We ran evGW0 on chalcopyrite-type NaPN2 and found that its computed Eg is 7.3 eV.
When orthorhombic AuBiAs6P8 [Pnma] is calculated with r²SCAN, the computed Eg is 1.3 eV.
We ran HSE on cubic MgCuSb [F-43m] and found that its computed Eg is 0.8 eV.
We ran r²SCAN on LiMg2Pt [Fm-3m] and found that its computed Eg is 0.0 eV.
When monoclinic UTi2TeO10 [C2/c] is calculated with HSE, the computed Eg is 3.8 eV.
In experiments on SnO2 (P42/mnm), the band gap is 3.6 eV (tetragonal). We ran evGW0 on rutile SnO2 and found that its computed Eg is 3.3 eV.
We ran HSE on Zn3(BO3)As [R3c] and found that its computed Eg is 2.6 eV.
We ran r²SCAN on tetragonal Ba2NF [I4_1/amd] and found that its computed Eg is 0.6 eV.
When tetragonal KNa2NbO4 [I-42m] is calculated with HSE, the computed Eg is 5.9 eV.
We ran r2SCAN+rVV10 on trigonal LuBeAlC2 [P3m1] and found that its computed Eg is 0.6 eV.
When hexagonal AgS [P-6m2] is calculated with r²SCAN, the computed Eg is 0.0 eV.
We ran HSE on cubic Sr3CaBr8 [Pm-3m] and found that its computed Eg is 5.1 eV.
When rhombohedral KBeCl3 [R32] is calculated with HSE, the computed Eg is 6.7 eV.
We ran r²SCAN on rhombohedral EuNbN2 [R-3m] and found that its computed Eg is 0.0 eV.
We ran HSE on triclinic ClOF3 [P-1] and found that its computed Eg is 5.6 eV.
When orthorhombic RbN3 [Cmcm] is calculated with evGW0, the computed Eg is 7.8 eV.
We ran r²SCAN on orthorhombic PbGaO(PO4) [P2_12_12_1] and found that its computed Eg is 4.3 eV.
When monoclinic RbK2(TeO3)F [Cm] is calculated with r²SCAN, the computed Eg is 4.3 eV.
When orthorhombic Li4CuCl5 [Cmmm] is calculated with r2SCAN+rVV10, the computed Eg is 1.5 eV.
We ran GGA-PBEsol on orthorhombic BiIrTe [Pmn2_1] and found that its computed Eg is 0.0 eV.
We ran r2SCAN+rVV10 on tetragonal H2SeO4 [P-4] and found that its computed Eg is 4.7 eV.
We ran HSE on cubic antiperovskite Ba3BiN and found that its computed Eg is 0.5 eV.
When CaGa3 [Pm-3m] is calculated with r²SCAN, the computed Eg is 0.0 eV.
When K2Pd3Se4 [Fddd] is calculated with HSE, the computed Eg is 1.5 eV.